According to r2SCAN, a suspended 0.44 nm diameter [110]-oriented nanowire of rhodium (Rh) (space group Fm-3m) (3 atoms per repeat, 300 K, current along the wire) (remark: not checked against measurements; the relaxation wasn't fully converged; magnetic here, unlike the bulk, perhaps spuriously) has a ballistic conductance (Fermi level shifted by -0.2 eV) of 4.94 G₀, a ballistic conductance (Fermi level shifted by -0.1 eV) of 4.51 G₀, a ballistic conductance (Fermi level shifted by +0.1 eV) of 3.50 G₀ and a ballistic conductance (Fermi level shifted by +0.2 eV) of 3.22 G₀.
At the r2SCAN level, a free-standing 0.87 nm diameter [0001] nanowire of TaN (space group P-6m2) (16 atoms per repeat, as Ta8N8, 300 K, current along the wire) (remark: not checked against measurements; magnetic here, unlike the bulk, perhaps spuriously; another spin state competes) shows a ballistic conductance of 3.78 G₀, a ballistic conductance per cross-sectional area of 0.490 ×10¹⁵ S/m², a ratio to the bulk's ballistic conductance per area of 20.8, a ratio to the bulk's conductivity (at the same constant relaxation time) of 34.0 and a share of the ballistic conductance in the majority spin channel of 34 %.
At the PBEsol on rescaled r2SCAN geometries level, a suspended 0.59 nm diameter [100]-oriented nanowire of titanium nitride (TiN) (space group Fm-3m) (12 atoms per repeat, as Ti6N6, 300 K, current along the wire) (remark: not checked against measurements) shows a ballistic conductance (Fermi level shifted by -0.2 eV) of 4.21 G₀, a ballistic conductance (Fermi level shifted by -0.1 eV) of 4.93 G₀, a ballistic conductance (Fermi level shifted by +0.1 eV) of 4.56 G₀ and a ballistic conductance (Fermi level shifted by +0.2 eV) of 3.70 G₀.
According to RPBE on rescaled r2SCAN geometries, a suspended 1.06 nm diameter [100]-oriented nanowire of rhodium silicide (RhSi) (space group P2_13) (32 atoms per repeat, as Rh16Si16, 300 K, current along the wire) (remark: not checked against measurements) has a ballistic conductance (Fermi level shifted by -0.2 eV) of 2.67 G₀, a ballistic conductance (Fermi level shifted by -0.1 eV) of 2.57 G₀, a ballistic conductance (Fermi level shifted by +0.1 eV) of 2.23 G₀ and a ballistic conductance (Fermi level shifted by +0.2 eV) of 2.12 G₀.
At the PBEsol on rescaled r2SCAN geometries level, a suspended 0.74 nm diameter [001]-oriented nanowire of nickel monosilicide (NiSi) (space group Pnma) (20 atoms per repeat, as Ni10Si10, 300 K, current along the wire) (remark: not checked against measurements; partly reconstructed from the ideal cut; very sensitive to the Fermi level) shows a ballistic conductance (Fermi level shifted by -0.2 eV) of 1.50 G₀, a ballistic conductance (Fermi level shifted by -0.1 eV) of 1.41 G₀, a ballistic conductance (Fermi level shifted by +0.1 eV) of 3.79 G₀ and a ballistic conductance (Fermi level shifted by +0.2 eV) of 2.91 G₀.
At the r2SCAN level, a suspended 1.64 nm diameter [111]-oriented nanowire of molybdenum (Mo) (space group Im-3m) (37 atoms per repeat, 300 K, current along the wire) (remark: not checked against measurements; the k-mesh may miscount a channel) shows a ballistic conductance of 35.9 G₀, a ballistic conductance per cross-sectional area of 1.31 ×10¹⁵ S/m², a ratio to the bulk's ballistic conductance per area of 1.09 and a ratio to the bulk's conductivity (at the same constant relaxation time) of 0.758.
At the PBEsol level, a suspended 0.45 nm diameter [100]-oriented nanowire of cobalt aluminide (CoAl) (space group Pm-3m) (4 atoms per repeat, as Al2Co2, 300 K, current along the wire) (remark: not checked against measurements) shows a ballistic conductance (Fermi level shifted by -0.2 eV) of 3.17 G₀, a ballistic conductance (Fermi level shifted by -0.1 eV) of 2.77 G₀, a ballistic conductance (Fermi level shifted by +0.1 eV) of 2.97 G₀ and a ballistic conductance (Fermi level shifted by +0.2 eV) of 3.10 G₀.
At the RPBE on rescaled PBEsol geometries level, a free-standing 0.63 nm diameter [100] nanowire of Pt (space group Fm-3m) (8 atoms per repeat, 300 K, current along the wire) (remark: not checked against measurements) shows a ballistic conductance (Fermi level shifted by -0.2 eV) of 4.33 G₀, a ballistic conductance (Fermi level shifted by -0.1 eV) of 4.39 G₀, a ballistic conductance (Fermi level shifted by +0.1 eV) of 4.34 G₀ and a ballistic conductance (Fermi level shifted by +0.2 eV) of 4.85 G₀.
According to PBEsol on rescaled r2SCAN geometries, a suspended 0.55 nm diameter [100]-oriented nanowire of trimolybdenum silicide (Mo3Si) (space group Pm-3n) (8 atoms per repeat, as Mo6Si2, 300 K, current along the wire) (remark: not checked against measurements; very sensitive to the Fermi level) has a ballistic conductance of 2.03 G₀, a ballistic conductance per cross-sectional area of 0.667 ×10¹⁵ S/m², a ratio to the bulk's ballistic conductance per area of 0.823, a ratio to the bulk's conductivity (at the same constant relaxation time) of 0.707 and a share of the ballistic conductance in the majority spin channel of 49 %.
At the r2SCAN level, a suspended 0.48 nm diameter [100]-oriented nanowire of AlPt (space group P2_13) (6 atoms per repeat, as Al3Pt3, 300 K, current along the wire) (remark: not checked against measurements; partly reconstructed from the ideal cut) shows a ballistic conductance (Fermi level shifted by -0.2 eV) of 2.95 G₀, a ballistic conductance (Fermi level shifted by -0.1 eV) of 3.00 G₀, a ballistic conductance (Fermi level shifted by +0.1 eV) of 3.17 G₀ and a ballistic conductance (Fermi level shifted by +0.2 eV) of 3.93 G₀.
According to RPBE on rescaled r2SCAN geometries, a suspended 0.77 nm diameter [001]-oriented nanowire of molybdenum disilicide (MoSi2) (space group I4/mmm) (27 atoms per repeat, as Mo9Si18, 300 K, current along the wire) (remark: not checked against measurements) has a ballistic conductance (Fermi level shifted by -0.2 eV) of 5.70 G₀, a ballistic conductance (Fermi level shifted by -0.1 eV) of 7.30 G₀, a ballistic conductance (Fermi level shifted by +0.1 eV) of 3.85 G₀ and a ballistic conductance (Fermi level shifted by +0.2 eV) of 4.75 G₀.
According to RPBE on rescaled r2SCAN geometries, a suspended 0.43 nm diameter [110]-oriented nanowire of tungsten (W) (space group Im-3m) (4 atoms per repeat, 300 K, current along the wire) (remark: not checked against measurements) has a ballistic conductance (Fermi level shifted by -0.2 eV) of 3.04 G₀, a ballistic conductance (Fermi level shifted by -0.1 eV) of 3.00 G₀, a ballistic conductance (Fermi level shifted by +0.1 eV) of 3.15 G₀ and a ballistic conductance (Fermi level shifted by +0.2 eV) of 3.88 G₀.